Computed values

one-shot HSE06 on r2SCAN+rVV10 orbitals and geometries run on a free-standing (101) film of 5 cation layers cut from tetragonal (P42/nmc) Hf0.5Zr0.5O2, indexed on a 3.6 × 3.6 × 5.2 Å cell, Hf and Zr in alternate planes, with 4 HF taken up on each face per 45 Å² cell (remark: not checked against measurements; it may have no barrier to the lower form; sensitive to the arrangement of H; only metastable; the k-mesh can miss a band edge) finished: depth of the conduction band minimum below the higher of the two surface vacuum levels = 1.62 eV, electron affinity relative to the lower of the film's two vacuum levels = 1.40 eV
hybrid DFT (HSE06) run on B4 zinc monoxide, complex formed by an O vacancy and a Cu-on-Zn substitution, net spin 1 μB at charge +2 and 0 μB at charge +1 (remark: such values missed their lab check) finished: emission FWHM at 0 K for hole capture in charge state +1 = 0.43 eV
PBE0-D3(BJ)//ωB97X-D3(BJ) run on gas-phase dissociative electron attachment e⁻ + Ti(C5Me5)H3 → TiH3⁻ + C5Me5 (remark: not checked against measurements) finished: 0 K thermochemical threshold energy = 2.65 eV
DFT (PBEsol) run on diamond-cubic germanium, complex formed by interstitial F and substitutional Ga, at the measured lattice, charge 0, C1 but nearly Cs symmetry, local vibrational mode: the highest of 2, mainly a stretch of Ge-F finished: harmonic wavenumber for a supercell of 64 lattice sites with single-k-point sampling = 497 cm^-1
HISS run on diamond cubic Si (Fd-3m), Ge on Si's site next to interstitial Si, net spin 1 μB at charge +1 and 0 μB at charge 0, in a metastable form at charge +1 (remark: it has rearranged away from the named sites; one charge is never the lowest (negative U); such values missed their lab check) finished: emission linewidth at 0 K for electron capture by the +1 charge state = 0.13 eV, emission FWHM at 0 K for hole capture in charge state 0 = 0.12 eV
PBEsol ΔSCF on r2SCAN+rVV10 geometries run on α-cristobalite SiO2(101) with 4.9 Q³ silanols/nm², surface O atom (bonded to Si, and to Y of the adsorbate; 0.3 Å below the adsorbate-free surface's top heavy atom) beside the adsorbed product of the step O-Y(C5H5)2* + O3 → O-Y(C5H5)(C5H5O3)* (earlier: YCp3 binds at O-H and loses Cp as CpH), coverage 0.61 per nm² (remark: its lab check passed, but had no case like this; the product may have lower forms) finished: O 1s BE (vs. E_vac of the adsorbate-free surface, one-point calibration to experiment) = 536.16 eV, O 1s binding energy shift relative to the substrate peak = -1.79 eV
r2SCAN+rVV10 run on bare GaN(10-10), surface Ga atom (bonded to 3 N, and to F of the adsorbate; 0.1 Å above the adsorbate-free surface's top heavy atom; one of 2 alike) beside reacted SF6 (split into F3S (on N), F (on N) and 2 × F (on Ga)), coverage 1.01 per nm² (remark: other products may be lower) finished: d_min(Ga–N) = 1.93 Å, largest bond length d(Ga–N) = 2.00 Å, Ga–F bond length to the adsorbate = 1.75 Å
HISS run on V_Ge near the interface of SiO2 on strain-relaxed Si0.25Ge0.75(001), 3.3 Å into the Si0.25Ge0.75 from interface 2, at a site bonded to 3 Ge + 1 Si (remark: one site in one model; the defect moves or rebonds away from this site; a nearby site is lower; a lower state of another sort isn't counted; its rebonding leaves an atom further out short of a bond; not converged with the cell's size; the same calculation in HSE06 missed its lab check) finished: energy of the -2/-4 transition level relative to the valence-band edge of Si0.25Ge0.75 = 1.11 eV